DFT results

formula & system & theory & remark & energy change on going from the flat-lying to the heaped or upright form [eV] \\
\hline
4-atom manganese cluster supported on monolayer PtSe₂ in the 1T phase & unreacted with the surface & rev-vdW-DF2 & the same calculation in r2SCAN+rVV10 missed its lab check; rests on an intact structure that is metastable against reacting with the surface; its magnetic state differs between methods; the flat form isn't level & -0.28 \\
adsorbed Fe6 cluster on otherwise adsorbate-free wurtzite ZnO(10-10) & unreacted with the surface & r2SCAN+rVV10 & this method missed its lab check; a larger cell may hold a lower, longer shape; rests on an intact structure that is metastable against reacting with the surface; the flat form isn't level & -0.05 \\
Sb_3 cluster on the bare buckled-dimer Si(100) surface in its p(2×2) cell & unreacted with the surface & PBEsol & the same calculation in r2SCAN+rVV10 missed its lab check & 0.47 \\
Mg_4 on TiN(111):O, with O in all sites of the next N layer & unreacted with the surface & PBEsol & the same calculation in r2SCAN+rVV10 missed its lab check; an idealized termination & 1.08 \\
Fe6 cluster adsorbed on monolayer MoSe₂ & unreacted with the surface & r2SCAN+rVV10 & this method missed its lab check; rests on an intact structure that is metastable against reacting with the surface; the flat form isn't level & -1.58 \\
3-atom zinc cluster supported on monolayer HfS₂ in the 1T phase & unreacted with the surface & PBEsol & the same calculation in r2SCAN+rVV10 missed its lab check; the flat form isn't level & 0.91 \\
a 4-atom Zn cluster on β-Si3N4(10-10) with 4.5 NH2 and 4.5 NH per nm² & unreacted with the surface & PBEsol & the same calculation in r2SCAN+rVV10 missed its lab check; may include a change of the surface itself & -0.75 \\
a 6-atom Sb cluster on hydroxylated α-Al2O3(0001), with 15.3 bridging OH per nm² & unreacted with the surface & PBEsol & the same calculation in r2SCAN+rVV10 missed its lab check; the flat form isn't level & -1.73 \\
Au2 cluster adsorbed on monolayer MoTe₂ & unreacted with the surface & rev-vdW-DF2 & the same calculation in r2SCAN+rVV10 missed its lab check & -0.12 \\
supported Fe_4 cluster on bare RuAl(110) & unreacted with the surface & PBEsol & the same calculation in r2SCAN+rVV10 missed its lab check & 1.39 \\
4-atom Re cluster on a single sheet of h-BN & unreacted with the surface & PBEsol & the same calculation in r2SCAN+rVV10 missed its lab check; the flat form isn't level & 0.01 \\
a 4-atom Sn cluster on bare ZrN(100) & unreacted with the surface & RPBE & the same calculation in r2SCAN+rVV10 missed its lab check; the program warned about an electronic state & 0.09 \\